DFT results

We ran r2SCAN+rVV10 on a Fd-3m TiW (110) [bcc (110)]/Pmn21 WTe2 (001) junction and found that its work of separation is 1.62 J/m², its shortest distance across is 2.69 Å and its contact potential is -0.12 eV.
We ran r2SCAN+rVV10 on a P-3m1 La2O2Se (01-11)/Cc Ga2Se3 (010) junction and found that its work of separation is 0.57 J/m², its shortest distance across is 1.90 Å and its interface dipole is -1.31 eV.
When a P-6m2 TaN (10-11)/Pnma Sn2S3 (001) junction is calculated with r2SCAN+rVV10 (remark: this method failed a lab check: work of separation), the work of separation is 3.15 J/m².
We ran r2SCAN+rVV10 on a P4/mmm TiAl (001)/P-3m1 PtTe2 (0001) junction and found that its work of separation is 2.40 J/m², its shortest distance across is 2.63 Å and its contact potential is 0.21 eV.